Computed values

## bare, unpassivated (0001) surface of the α polymorph of Al2O3, C atom (in C4H12NSi; bonded to 3 H and N; one of 2 alike) of the adsorbed product of the step SiMe2(NMe2)2 → SiMe2(NMe2)* + NMe2*, θ = 0.73 nm⁻²
PBEsol ΔSCF on r²SCAN+rVV10 geometries results
remark: not checked against measurements; the product may have lower forms
C 1s binding energy shift relative to C bonded to 3 H and one N in gas-phase SiMe2(NMe2)2: -0.33 eV

## α-quartz silicon(IV) oxide, substitutional carbon on the silicon site next to substitutional sulfur on the oxygen site, charge 0, atom: C with 3 O at 1.38 to 1.40 Å and 1 S at 1.86 Å, part of the defect
PBEsol ΔSCF on r²SCAN geometries results
remark: such values missed their lab check
C 1s core-level binding energy shift relative to substitutional C on the Si site in charge state 0: -1.38 eV